Calculated properties

rVV10 predicts that monoclinic ordered PdSeI0.5Br1.5 (Pm) has a frequency of the lowest Γ-point optical mode (negative values denote imaginary frequencies) of -54.49 cm-1.

PET-MAD-S 1.6 (machine-learned potential) predicts that rhombohedral SnZrCl6 (R-3) (uniaxial [0001] strain of +1.6%) has a frequency of the lowest Γ-point optical mode (negative values denote imaginary frequencies) of 30.02 cm-1.

EAM (force field) predicts that Pt2Cu5Ni (I4/mmm) has a frequency of the lowest Γ-point optical mode (negative values denote imaginary frequencies) of 64.71 cm-1.

r2SCAN+D3(BJ) gives monoclinic RuSe2 (C2/m) (sheared by +2.4% between the [001] and [010] axes) a frequency of the lowest Γ-point optical mode (negative values denote imaginary frequencies) of 105.2 cm-1.

DFT (PBEsol) predicts that rhombohedral ordered PbS0.5Se0.25Te0.25 (R3m) has a frequency of the lowest Γ-point optical mode (negative values denote imaginary frequencies) of 35.40 cm-1.

PET-OMat-S (machine-learned potential) predicts that tetragonal HfCoNiSi2 (I-4m2) has a frequency of the lowest Γ-point optical mode (negative values denote imaginary frequencies) of 135.4 cm-1.

HSE06 hybrid DFT gives tetragonal Sn4S5 (I4/m) a frequency of the lowest Γ-point optical mode (negative values denote imaginary frequencies) of 51.11 cm-1.

DFT (PBEsol) gives MnCo2AuN (P4/mmm) (on the lattice of MnCo2CuN) a frequency of the lowest Γ-point optical mode (negative values denote imaginary frequencies) of 101.1 cm-1.